Calculations on rutile WO2 [P42/mnm] with PET-MAD-S 1.6 (machine-learned potential) yield a minimum optical phonon frequency ω_min at the Γ point (imaginary modes negative) of 142.1 cm-1. With DFT-PBE, we obtain for CdSe [P63/mmc] a minimum optical phonon frequency ω_min at the Γ point (imaginary modes negative) of 51.86 cm-1. With DFT-PBEsol, we obtain for Mo3NbN4 [Cmmm] a minimum optical phonon frequency ω_min at the Γ point (imaginary modes negative) of -296.0 cm-1. Calculations on ordered Sn0.25Si0.75 [P-3m1] (under biaxial strain of -1.5% in the (10-10) plane, other dimensions fixed) with DFT-PBEsol yield a minimum optical phonon frequency ω_min at the Γ point (imaginary modes negative) of 44.71 cm-1. With SevenNet-0 (machine-learned potential), we obtain for Sr2RuNbO6 [P4/mmm] a minimum optical phonon frequency ω_min at the Γ point (imaginary modes negative) of 56.74 cm-1. With PET-MAD-S 1.6 (machine-learned potential), we obtain for cubic niobium monocarbide (+1.6% (001) biaxial strain) a minimum optical phonon frequency ω_min at the Γ point (imaginary modes negative) of 381.3 cm-1. Calculations on Sr2ZrSnO6 [I4/m] with SevenNet-l3i5+D3(BJ) (machine-learned potential) yield a minimum optical phonon frequency ω_min at the Γ point (imaginary modes negative) of -91.31 cm-1. With DFT-r2SCAN, we obtain for AgIn [P-6m2] (+1.5% [11-20] uniaxial strain) a minimum optical phonon frequency ω_min at the Γ point (imaginary modes negative) of 68.43 cm-1.